HSE06 predicts that a (11-20)-oriented CoAu₃Al₆ surface (P3m1, No. 156) (film 8.5 angstroms in thickness) has a calculated VBM–CBM gap of 0.00 eV.

WC gives a (0 0 1)-oriented YCoAl₂ surface (Cmcm, No. 63) (film 3.5 angstroms in thickness) a WF of 3.41 eV.

r2SCAN predicts that a (1 0 0)-oriented LaPtRhGe₂ surface (P4/nmm, No. 129) (film 4.3 angstroms in thickness) has a surface energy σ of 1.29 J m⁻².

HSE06 gives Ca₃Cu₄ (R-3, No. 148) a D(E) averaged from about 0.4 eV below to about 0.4 eV above E_F of 0.381 states/eV per atom.

r2SCAN gives InSnVBr6 (P312) a maximum atom-resolved spin moment of 2.301 μ_B.

PBEsol+DMFT gives Ti₂IrAl₃ (P6₃/mmc, No. 194) a max. long-lived d moment (PM state) of 0.421 μ_B and a highest instantaneous on-site magnetic moment of the d electrons of 1.667 μ_B.

r2SCAN gives BaZn (Pm-3m, No. 221) an atomic volume of 33.9 Å³/atom.

MACE-MPA-0 (machine-learned potential) predicts that CsAgSnCl₆ (P312, No. 149) has an atomic volume of 36.5 Å³/atom.